Calculated properties

Calculations on ZrIr3B [Pm-3m] with PBEsol (remark: without LO-TO splitting) yield an ω_max(Γ) of 633 1/cm.

With PBEsol+DMFT, we obtain for FeSc2Si2 [P4/mbm] (on the lattice of FeTi2Si2) a largest long-lived d-shell local moment in the paramagnetic state of 0.469 Bohr magnetons, a maximum equal-time d-shell moment of 1.756 Bohr magnetons and a quasiparticle mass renormalisation of 1.452.

With PET-MAD-S 1.6 (machine-learned potential), we obtain for trigonal CsLiZnF6 [P-31c, no. 163] a formation energy of -2.18 eV/atom.

With r2SCAN, we obtain for tetragonal Y2TiCoSi2 [P-4m2, no. 115] an atomic volume of 19.0 Å3/atom.

With PBEsol, we obtain for rhombohedral Ba3W2O9 [R-3m, no. 166] a Hill-averaged shear modulus G_H of 61.58 GPa, a Hill Young's modulus E_H of 156.2 GPa, a stiffness matrix element C11 of 223.5 GPa, a stiffness matrix element C12 of 75.04 GPa and a stiffness matrix element C13 of 64.14 GPa.

With rVV10, we obtain for trigonal V3O4Se2 [P3m1, no. 156] an atomic volume of 13.1 Å3/atom.

Calculations on rhombohedral TlAu2BiCl6 [R-3, no. 148] with HSE06 (remark: doubtful: it relaxed to a cell whose proportions differ from the given one's by over 8%) yield a formation energy of -0.64 eV/atom.

With revTPSS, we obtain for tetragonal Cu2CoPbSe4 [I-42m, no. 121] a net magnetic moment μ of 0.30 μB per atom.

With r2SCAN, we obtain for triclinic Au2AlGaSSe3 [P1, no. 1] a harmonic mean of the directional hole effective masses of 0.445 m_0, a Hill-averaged shear modulus G_H of 15.37 GPa, a Hill Young's modulus E_H of 39.14 GPa, a Voigt-Reuss-Hill Poisson ratio ν_VRH of 0.273 and a polycrystalline P-wave velocity of 2.734 km/s.

Calculations on hexagonal CeSF [P6_3/mmc, no. 194] with TM (remark: doubtful: it includes the strain energy of another functional's geometry) yield a formation energy of -3.05 eV/atom.

With HSE06+D3(BJ), we obtain for monoclinic Nb3VSe10 [Pm, no. 6] (+1% biaxial strain in the (001) plane) a calculated band gap of 0.41 eV.

With HSE06, we obtain for tetragonal NbAl8 [I4/mmm, no. 139] a formation energy of -0.08 eV/atom.

Calculations on Pd3Ni3Ge2Si2 [Cm] with HSE06 yield a calculated band gap of 0.00 eV.

With SevenNet-l3i5 (machine-learned potential), we obtain for hexagonal CaCu [P6_3/mmc, no. 194] a formation energy of -0.12 eV/atom.

With rVV10, we obtain for orthorhombic CBrN [Pmmn, no. 59] an atomic volume of 21.2 Å3/atom.

Calculations on trigonal B3P2As [P3m1, no. 156] with rSCAN yield an effective mass of electrons of 0.30 m_0.